DFT results

Crystal, Space group, Case, Theory, Elastic strain energy [meV atom⁻¹], Average in-plane stress (σxx + σyy)/2 (tensile > 0) [GPa]
InGa3Se3S, P3m1, "+1.6% biaxial strain in the (0001) plane, other dimensions held", DFT-LDA, 4.471, 1.805
A-type Y₂O₃, -, under biaxial strain of +2% in the (112̄0) plane, GGA-PBE, 6.226, 3.747